First-principles data

r2SCAN+rVV10 predicts that the reaction [C2H3O2]* + RuCp2 → C5H5* + [C2H3O2]Ru(C5H5) (RuCp2 = bis(cyclopentadienyl)ruthenium) at a full inhibitor layer of acetic acid (bound by AcOH + OH* → C2H3O2* + H2O; 3.4 per nm²), less one molecule per cell, on a-SiO2 slab with 4.1 surface OH per nm² (1.45 nm² surface unit cell) (remark: not checked against measurements; from a constrained structure, not a true saddle; one patch of a glass that a learned potential made; the slab has a lower form) has a transition-state energy (relative to the separated reactants) of 2.41 eV and an activation barrier (from the adsorbed state) of 3.02 eV. r2SCAN+rVV10 gives the reaction [C2H2N3]H* + Hf(NMe2)4 → [C2H2N3]Hf(NMe2)3* + HNMe2 (Hf(NMe2)4 = tetrakis(dimethylamido)hafnium) at a full inhibitor layer of 1,2,4-triazole (bound by triazole → C2H3N3*; 3.8 per nm²), less one molecule per cell, on clean ruthenium (0001) surface (1.57 nm² surface unit cell) (remark: not checked against measurements; the top may be a constrained point on the way into the layer) a transition-state energy (relative to the separated reactants) of -0.99 eV.